## LaIr2Ga2 (I4/mmm)
r²SCAN+SOC results
formation energy from the elements: -0.80 eV/atom

## TaVTi4Ga2 (I4/mmm)
HSE results
net spin moment: 0.43 μB per atom

## SiSn (P6_3mc, no. 186)
GGA-PBEsol results
cell volume per atom: 26.9 Å³/atom

## LaCoCd5 (P4/mmm, no. 123), keeping the LaCoIn5 lattice
PET-OMat-S (machine-learned potential) results
remark: without LO-TO splitting
ω_max(Γ): 170 1/cm

## FePt2Ni (P4/mmm, no. 123), (001) plane strained biaxially by -0.5%
EAM (force field) results
lowest Γ-point phonon frequency excluding acoustic modes (imaginary reported as negative): 101.2 1/cm

## Ta2AsP (R3m, no. 160)
r²SCAN results
density of states N(E) averaged over approximately E_F ± 0.2 eV: 0.627 states/eV per atom
mean Fermi velocity ⟨v_F⟩: 4.577 10⁵ m/s
direction-averaged Drude plasma frequency: 4.993 eV
in-plane Drude plasma frequency: 4.958 eV
orientation-averaged ρλ product: 10.47 10⁻¹⁶ Ω m²
ρ_0λ within the basal plane: 10.88 10⁻¹⁶ Ω m²

## Cu4As (I4/m, no. 87)
GGA-PBEsol results
K_0: 144 GPa

## Sr2CuAg (P4/mmm, no. 123)
HSE results
cell volume per atom: 29.9 Å³/atom

## hexagonal La2O3 (P-3m1), +3% uniaxial strain along [11-20]
r²SCAN+D3(BJ)-ATM results
mean clamped-ion dielectric constant: 4.449
n_∞ (orientational average): 2.109
measured: unstrained La2O3 (P-3m1): electronic permittivity 4 (refractive index squared), refractive index 2

## Hf2In2N (R-3m, no. 166), at 8 GPa
HSE results
density of states N(E) averaged over approximately E_F ± 0.2 eV: 0.289 states/eV per atom

## KErTe2 (R-3m, no. 166)
PBEsol+SOC results
density of states N(E) averaged over approximately E_F ± 0.2 eV: 1.605 states/eV per atom
maximum atom-resolved spin moment: 2.466 μB
maximum on-site orbital magnetic moment (absolute value): 3.876 μB

## ZrNi3Si2 (P6/mmm, no. 191)
r²SCAN results
remark: doubtful
formation energy from the elements: -0.69 eV/atom

## Ag4LiI5 (R-3m, no. 166)
r²SCAN results
formation energy from the elements: -0.61 eV/atom

## Ta5VSn6 (C2/m, no. 12)
PET-MAD-S 1.6 (machine-learned potential) results
cell volume per atom: 22.5 Å³/atom

## Fe2Mn3Ni (C2/m, no. 12), keeping the Fe2Pd3Ni lattice
WC results
density of states N(E) averaged over approximately E_F ± 0.2 eV: 1.571 states/eV per atom
spin polarization around the Fermi energy: -18.43 %
maximum atom-resolved spin moment: 3.258 μB

## TiZnAl2 (I4/mmm, no. 139)
rSCAN results
density of states N(E) averaged over approximately E_F ± 0.2 eV: 0.758 states/eV per atom
mean Fermi velocity ⟨v_F⟩: 4.122 10⁵ m/s